Simulation summary

formula & symmetry & system & method & remark & result \\
\hline
rutile titanium dioxide & P4$_2$/mnm & rhodium-on-titanium substitution & HSE06 & this charge state isn't settled & nearest-neighbor Rh-O distance (charge state +1) 1.91 Å; magnitude of the Rh displacement from its lattice site for defect charge +1 0.01 Å; nearest-neighbor Rh-O distance (charge state 0) 1.95 Å; magnitude of the Rh displacement from its lattice site for defect charge 0 0.00 Å; nearest-neighbor Rh-O distance (charge state -1) 2.01 Å; magnitude of the Rh displacement from its lattice site for defect charge -1 0.00 Å \\
H$_2$O$_2$-induced oxidation in water of the Si–Ge linkage in a SiH$_2$(GeH$_3$)–GeH$_3$ cluster representing SiGe & - & 1 M etchant, +2 explicit H2O, multi-step oxidation & r2SCAN-D4/SMD//B3LYP-D4 & this method missed its lab check & free energy of the pre-reaction complex with respect to the isolated reactants at 25 °C 26.2 kJ/mol; Gibbs activation energy ΔG‡ of TS1 measured from the separate reactants (2 H transfers with formation of the Si-O bond, 25 °C) 98.9 kJ/mol; Gibbs free energy of the intermediate (adduct) relative to the separated reactants at 25 °C 101.8 kJ/mol; relative free energy ΔG of transition state 2 (H transfer accompanying Ge–O formation and rupture of Si–Ge and O–O) at 25 °C with the separated reactants taken as zero 88.3 kJ/mol; relative Gibbs energy of the post-reaction complex (25 °C, separated reactants as zero) -390.5 kJ/mol \\